DFT results

crystal; symmetry; system; theory; result
trigonal CoPd₃Sn₄; P3̄m1, #164; at the lattice parameters of CoCu₃Sn₄; MVS; DOS within ~0.2 eV of EF 0.451 states/eV per atom
tetragonal Ni₃Pt₄Cu; P4/mmm, #123; -; vdW-DF-cx; "DOS within ~0.2 eV of EF 1.360 states/eV per atom; spin polarization near EF -42.43 %; maximum atom-resolved spin moment 0.721 μ_B"